NiYSi in I41md, neutral Y vacancy, 30-atom host supercell; PBEsol; electronic density of states near the Fermi level (within about 0.4 eV): 0.735 states/eV per atom
SnYMg2N in P4/mmm, neutral N vacancy, 30-atom host supercell; r2SCAN+D3(BJ)+SOC; electronic density of states near the Fermi level (within about 0.4 eV): 0.180 states/eV per atom
Sc7Cl12 in R-3, Al substituting for Sc (6-fold site), 1 in 14; optPBE-vdW; electronic density of states near the Fermi level (within about 0.4 eV): 0.729 states/eV per atom
Sc6P2Te3S in P-1; SG4; electronic density of states near the Fermi level (within about 0.4 eV): 0.431 states/eV per atom
Al5W in P6322, Au atom occupying an Al lattice site (site 1 of 3), substitution level 1/30; HSE06; electronic density of states near the Fermi level (within about 0.4 eV): 0.201 states/eV per atom
CuBa in R-3m; r2SCAN+SOC; electronic density of states near the Fermi level (within about 0.4 eV): 0.770 states/eV per atom
GaInPd2 in P4/mmm; HSE06; electronic density of states near the Fermi level (within about 0.4 eV): 0.269 states/eV per atom
Ga2Au2Ba in I4/mmm, neutral Ga antisite on the Au site, 25-atom host supercell; HSE06; electronic density of states near the Fermi level (within about 0.4 eV): 0.406 states/eV per atom
IrMo3 in Pm-3n, Cu atom occupying an Ir lattice site, substitution level 1/8; HSE06; electronic density of states near the Fermi level (within about 0.4 eV): 0.800 states/eV per atom
PdIn6 in P4/mmm; r2SCAN-L; electronic density of states near the Fermi level (within about 0.4 eV): 0.454 states/eV per atom
FeMn2Si in I4/mmm, Bi atom occupying a Si lattice site, substitution level 1/8; LDA; electronic density of states near the Fermi level (within about 0.4 eV): 1.041 states/eV per atom; spin polarization near EF: 60.92 %; M_tot per cell: 17.23 Bohr magnetons; largest single-site spin moment (m_max): 2.497 Bohr magnetons
Ag5ZnIn in P4/mmm, neutral Ag vacancy (11-fold site), 28-atom cell; r²SCAN; electronic density of states near the Fermi level (within about 0.4 eV): 0.328 states/eV per atom